Calculated properties

compound; space group; system; method; remark; result
gas-phase dissociation MgCl(NHtBu) → Mg(NHtBu) + Cl; -; -; CCSD(T)//ωB97X-D3(BJ); not checked against measurements; dissociation energy at 0 K 4.89 eV
antiparallel bilayer of H-WTe2 on GaS midway between AbbA BaB and AbbA CbC stacking; -; stacking sequence read from the bottom up, capital letters denote anions, lattice-matched by strain; DFT (LDA); not checked against measurements; "stacking energy relative to AbbA BaB 25.98 meV per unit cell; vdW gap d_vdW (atomic plane to atomic plane) 3.369 Å; electrostatic potential of the top vacuum region relative to the bottom one 18.0 mV"
reaction Al(OH)₂(H₂O)-OAl(OH)₂(H₂O) + CH3COOH (aq, Al-O cleavage, Al₂O₃ cluster model); -; 3 additional explicit waters, etchant concentration 1 mol/L, via initial coordination of the entering group to the metal; ωB97M-V/C-PCM//B3LYP-D4; "this method missed its lab check; the change with temperature is unreliable; the metal has fewer neighbors than in many solids, so may react far more easily than its film; the metal may hold too few waters; ωB97M-V's barriers on metals are below measured ones; forms with a further bridge, which can be much lower, were left out"; base-10 logarithm of the per-bond Eyring rate in s⁻¹ at 80 °C and an etchant concentration of 1 mol L⁻¹ 4.1
the reaction Si2H6* → SiH3SiH2* + H* on Ir(211) precovered with 1.6 acac per nm²; -; 1.82 nm² cell, acac: acetylacetonate; r2SCAN+rVV10//rev-vdW-DF2; "the same calculation in rev-vdW-DF2 missed its lab check on clean surfaces' barriers; the layer has a lower arrangement that the search missed; the search may have missed a lower arrangement of the layer; the saddle is mainly another motion than the bond's breaking; a reactant or product has no intact minimum"; E_a,app (from the gas-phase reactant) -0.57 eV
surface reaction Co(CH₂CCH₂)(CO)₃_ads → Co(CH₂CCH₂)(CO)₂_ads + CO_ads over Co(0001); -; -; harmonic transition-state theory on optB88-vdW//rev-vdW-DF2; "the same calculation in rev-vdW-DF2 missed its lab check on barriers; a ligand is bound by another atom than usual"; "log10 of the rate constant of the forward reaction in s⁻¹ at 200 °C 11.9; log10 of the rate constant of the forward reaction in s⁻¹ at 300 °C 12.1; log10 of the rate constant of the forward reaction in s⁻¹ at 400 °C 12.3"
pristine (100) face of TiC; -; ordered monolayer of the carboxylic acid C5H10O2 (R-COOH → RCOO* + ½ H2, R = butyl), coverage 4.29 molecules nm⁻², 2 per surface cell; rev-vdW-DF2; this kind of calculation missed its lab check; film thickness from the topmost atom of the uncoated substrate to the topmost atom of the monolayer, ignoring hydrogen 6.3 Å
diamond cubic silicon; #227; As_Si-As_Si complex, total magnetic moment 0 μB for q = +2 and 1 μB for q = +1; HISS; "the pair isn't bound at some charges; such values missed their lab check"; "PL band width W(0 K) for electron capture by the +2 state 0.14 eV; emission FWHM at 0 K for hole capture in charge state +1 0.19 eV"
aqueous-phase H2O + SiH₃-SiH₃ step cleaving the Si-Si bond (cluster representation of silicon); -; extra explicit H2O: 2, medium: pure water, mechanism: direct with no adduct; ωB97M-V/SMD//B3LYP-D4; "this method missed its lab check; the change with temperature is unreliable"; "Gibbs free energy of activation ΔG‡ at 80 °C for the greatest climb from the reactants or any previously reached minimum 153.8 kJ/mol; log10 of the per-bond transition state theory rate in s⁻¹ at 80 °C in pure H2O -9.9; Gibbs free energy of activation ΔG‡ at 160 °C for the greatest climb from the reactants or any previously reached minimum 165.9 kJ/mol; log10 of the per-bond transition state theory rate in s⁻¹ at 160 °C in pure H2O -7.1"
bare AlN(10-10); -; "Ta atom (in C8H24N4Ta; bonded to 4 N, and to N of the surface) of reacted Ta(NMe2)5 (split into C8H24N4Ta (on Al and N) and C2H6N (on Al)), coverage 0.59 per nm²"; r2SCAN on r2SCAN+rVV10 geometries; other products may be lower; net Bader charge of the tantalum atom in the ground state 2.53 e
MgZn₃Se₄; #215; Pt_Mg, atomically ordered alloy; DFT-r2SCAN; -; "closest platinum–selenium distance, charge state 0 2.49 Å; distance of the Pt atom from the lattice site, charge 0 0.28 Å; closest platinum–selenium distance, charge state -1 2.52 Å; distance of the Pt atom from the lattice site, charge -1 0.04 Å; closest platinum–selenium distance, charge state -2 2.42 Å; distance of the Pt atom from the lattice site, charge -2 0.69 Å"
MoN; Pnma; Fe migration by the vacancy mechanism, on Mo's site, paired with a vacancy of Mo, axes b < c < a; optB86b-vdW on r2SCAN geometries; "the same calculation in r2SCAN missed its lab check; the perfect host can distort, which makes this less sure"; diffusion activation energy at constant vacancy concentration 2.34 eV
hydroxylated m-HfO₂(001) (7.6 μ-OH per nm²); -; "band of the bend of OH bonded to two Hf and Mo (the lower in wavenumber of 2 such; one mode per cell) at the reacting site after the step O-H* + MoO2Cl2 → O-MoO2Cl* + HCl, 1.1 nm² supercell"; rev-vdW-DF2; "such values missed their lab check in r2SCAN+rVV10; the product may have lower forms; less sure, as it couples to atoms that were held"; harmonic frequency 584 cm⁻¹
4H-silicon carbide; #186; Mg_Si-C_Si complex, 4H polytype, charge 0, spin 1, on the hexagonal site of Si and the quasi-cubic site of Si, about C1 symmetry, nucleus: C with 3 C at 1.42 to 1.56 Å, part of the defect, 2.72 Å from the atom with the most spin; DFT-HSE06; the ground state is unsure; "¹³C Fermi contact term a 2.81 MHz; b(¹³C) (where A∥ = a + 2b) -1.38 MHz; spin density integrated over the atom's Voronoi cell -0.019 electrons; integrated p spin density inside the atomic PAW sphere -0.021 electrons"
amorphous SiOC (9 at.% C, no H, modeled as Si₄₂C₁₀O₆₄); -; reaction Si-C + HCl → Si-Cl + H-C of one molecule with one Si-C bond, for the bond with the lowest-energy transition state found; rev-vdW-DF2 on r2SCAN+rVV10 geometries; "barely checked against measurements; the glass is a bond-switching model; probably about 0.2 eV too low, to judge by coupled cluster on molecules"; activation energy relative to the molecule's lowest-energy state next to the bond 1.46 eV
α-alumina; #167; Ru_Al, charge -2, spin 1/2, about C1 symmetry, nucleus: O with 3 Al at 1.77 to 1.90 Å and 1 Ru at 2.10 Å, 2.1 Å from the atom with the most spin; DFT-HSE06; this charge is never the stable one; "isotropic ¹⁷O hyperfine constant A_iso -4.31 MHz; anisotropic ¹⁷O hyperfine coupling constant b (A∥ = a + 2b) -1.22 MHz; electric quadrupole interaction constant eQV_zz/h of O-17 2.27 MHz; η_EFG 0.36; spin density integrated over the atom's Voronoi cell 0.005 electrons"
B adatom on the Si-terminated NiSi₂(111) surface; -; 2.0 B atoms per nm², energetically preferred site; rev-vdW-DF2; this method missed its lab check on pure metals; adsorption energy for BH₃(g) + * → B* + 3/2 H₂(g) (negative if exothermic) 0.83 eV